compound & case & theory & mean hole mass by G0W0 [mₑ] & observed \\
\hline
β-InSe & start: HSE06, carriers: holes & G0W0@HSE06, with spin-orbit coupling where it matters, averaged at 300 K, over all directions & 0.32 & InSe (γ, R3m): hole mass = 0.73 m_e (in the basal plane, photoluminescence) \\